[strained cells' levels (r²SCAN, without spin-orbit coupling)] CuAu-ordered AsGa₂P [P-4m2]: electron deformation potential = 6.4 eV
[r2SCAN] Li3InP2 [P42/nmc], (102) surface: surface energy γ = 0.55 J/m^2
[rev-vdW-DF2] PF3 [P63mc]: total magnetic moment per atom = 0.00 μB/atom
[HSE06] trigonal actinium(III) oxide [P-3m1]: calculated lowest direct bandgap = 5.21 eV, calculated fundamental gap including spin–orbit effects = 4.80 eV